freestanding HfO2 membrane with (001) faces and 6 cation layers, derived from the tetragonal P42/nmc polymorph, 1 adsorbed H2O per face per 25 Å² surface unit cell, indices based on a 3.6 × 3.6 × 5.2 Å unit cell
functional: LDA on r²SCAN+rVV10 geometries
remark: not checked against measurements; the film left that phase as it relaxed, and what it became depends on the search; sensitive to the arrangement of H
unsigned vacuum potential jump ΔV_vac between opposite faces: 0.00 eV